Computed values

We ran PBEsol on InCsO2 (space group #194) and found that its computed E_gap is 2.10 eV.
We ran AM05 on the (100) surface of Sc3InN4 (space group I4/mmm) (6.8 Å film) and found that its E_vac − E_VBM is 3.69 eV.
When the (100) surface of Ni2BaP2 (space group #139) (4.0 Å film) is calculated with vdW-DF-C09, the E_surf is 1.27 J m-2.
We ran r2SCAN on PtCs2Cl3F3 (space group #42) (remark: doubtful: the cell and its end members may not have kept one structure) and found that its excess enthalpy over a mechanical mixture of Fm-3m Cs2PtF6 and Fm-3m Cs2PtCl6 is 33.09 meV atom⁻¹.
When Sb8SeS11 (space group #6) is calculated with PBE+D3(BJ), the avg. NN distance (Se) is 2.714 Å and the avg. NN distance (S) is 2.547 Å.
We ran PBE+D3(BJ) on a neutral W-on-Mo antisite (W(Mo)) (site 1 of 2) in Mo2WNbS8 (space group #156) (36-atom cell, from the pure elements) and found that its energy of formation is 0.16 eV.
When In2AlYN4 (space group #65) is calculated with PW91, the arithmetic mean of the Voigt and Reuss shear moduli is 89.66 GPa, the Young's modulus E in the Hill approximation is 227.8 GPa, the highest zone-center phonon frequency of the computed cell is 573.8 cm-1, the excess enthalpy over a mechanical mixture of Cmmm YAl3N4 and Cmmm YIn3N4 is 45.72 meV atom⁻¹, the νH is 0.270 and the vL (polycrystal) is 6.534 km s⁻¹.
When a neutral Hf-site vacancy (V(Hf)) (next to 2 C and 4 N) in ZrHf3C2N2 (space group #139) (32-atom cell, from the pure elements) is calculated with PBEsol, the energy of formation is 5.26 eV.
When the (11-20) surface of ZrHf (space group #187) (4.8 Å film) is calculated with PBEsol, the vacuum work function is 3.36 eV.
We ran r2SCAN on the (100) surface of Cu2CaSi2 (space group #139) (6.1 Å film) and found that its vacuum work function is 4.13 eV.
We ran PET-OMat-S (machine-learned potential) on the (100) surface of Mn2Fe2Co (space group C2/m) (11.5 Å film) and found that its E_surf is 2.70 J m-2.
We ran HSE06@PBE on B3N2P (space group #44) and found that its computed E_gap is 1.44 eV.
We ran PBE on the (11-20) surface of hexagonal silver(I) oxide (12.8 Å film) and found that its D(EF) is 0.764 states/eV per atom.
When InScY2N4 (space group #139) is calculated with HSE03, the computed widest band gap in the vicinity of the Fermi level is 1.213 eV and the computed energy gap between occupied and unoccupied states is 1.213 eV.
When Co substituting for Fe in L12 Fe3Pt (space group Pm-3m) (4.17% Co) is calculated with PBE, the D(E) averaged from about 0.4 eV below to about 0.4 eV above EF is 1.079 states/eV per atom, the spin polarization P close to the Fermi level is -49.58 %, the net spin magnetization integrated over the cell is 66.54 Bohr magnetons and the highest spin magnetic moment among all atomic sites is 2.734 Bohr magnetons.
When C at the N position (C(N)) (next to 5 Hf and 1 Ti) in TiHfN2 (space group #129) (25% C) is calculated with r2SCAN, the cell length a is 3.140 Å, the unit-cell parameter c is 8.815 Å, the average nearest-neighbor distance at the 6-coordinate dopant site is 2.235 Å and the change in cell volume per atom is 1.879 %.
We ran PBEsol on ScAlInN3 (space group Cc) (remark: doubtful: it includes the strain energy of another functional's geometry) and found that its excess enthalpy over a mechanical mixture of Cc ScIn2N3 and Cc ScAl2N3 is 23.35 meV atom⁻¹.
We ran HSE03 on AlInMgO4 (space group #160) and found that its computed widest band gap in the vicinity of the Fermi level is 4.055 eV and its computed energy gap between occupied and unoccupied states is 4.055 eV.
We ran PBEsol on the (101) surface of PtGe4 (space group #125) (5.7 Å film) and found that its E_surf is 0.81 J m-2.
When a neutral Si-site vacancy (V(Si)) (site 1 of 2) in Si2SnGeO8 (space group #35) (24-atom cell) is calculated with LAK, the net spin magnetization integrated over the cell is 4 Bohr magnetons and the highest spin magnetic moment among all atomic sites is 0.600 Bohr magnetons.
When the (101) surface of Fe2CaP2 (space group #139) (10.7 Å film) is calculated with PBE (remark: doubtful), the D(E) averaged from about 0.2 eV below to about 0.2 eV above EF is 0.853 states/eV per atom.
When WGeSi (space group #107) is calculated with optB86b-vdW, the D(E) averaged from about 0.2 eV below to about 0.2 eV above EF is 0.168 states/eV per atom and the average vF is 4.793 10⁵ m/s.
When N at the O position (N(O)) (3-fold site) in alpha-manganese(II) sulfate (4.17% N) is calculated with PBE, the net spin magnetization integrated over the cell is 29 Bohr magnetons and the highest spin magnetic moment among all atomic sites is 4.494 Bohr magnetons.
We ran optB86b-vdW on a (001)-cut slab of magnesium oxide (about 10 Å thick, with Cu for the outermost Mg) and found that its vacuum work function is 5.55 eV.